Q: What does r2SCAN+D3(BJ) give for P substituting for S (site 2 of 2) in a sheet of Sn3S5Se (1 in 20) (remark: doubtful: it includes the strain energy of another functional's geometry)?
A: The substitution energy E_sub is 2.7 eV.

Task: estimate the DFT (PBEsol) result for Zn2Cd2Se3Te(11-20) surface in No. 160 (4.2 Å thin film).
Answer: calculated band-gap energy 2.0 eV

Task: estimate the mBEEF result for Sr3CaAl8 in P3m1.
Answer: near-Fermi-level density of states (DOS, window half-width ≈ 0.4 eV) 0.452 states/eV per atom

Task: estimate the r2SCAN+D3(BJ)-ATM result for Rh3Ta4 in No. 191 (remark: doubtful: the average over energy may be far from the value at the Fermi level itself, and can even change the other way).
Answer: near-Fermi-level density of states (DOS, window half-width ≈ 0.4 eV) 0.723 states/eV per atom

Task: estimate the hybrid DFT (HSE06) result for Sn substituting for Nb (site 2 of 2) in Nb2MoO8 in P1 (1 in 6).
Answer: calculated widest DOS gap near the Fermi level EF 2.533 eV, calculated occupied-unoccupied gap 0.000 eV, net spin magnetic moment per cell 1 μ_B and maximum local spin moment 0.393 μ_B

Task: estimate the DFT-LDA result for a neutral cobalt vacancy in a sheet of AlCoCl6 (periodic cell with 32 atoms).
Answer: net spin magnetic moment per cell 2.995 μ_B and maximum local spin moment 0.300 μ_B

Q: What does DFT (r2SCAN) give for MoVSiGe3 in No. 8?
A: The formation energy is -0.2 eV per atom.

Q: What does DFT (PBEsol) give for a neutral oxygen vacancy (site 3 of 4) in Ti2PbCaO6 in No. 38 (30-atom cell, chemical potentials of the pure elements)?
A: The energy of formation is 5.2 eV.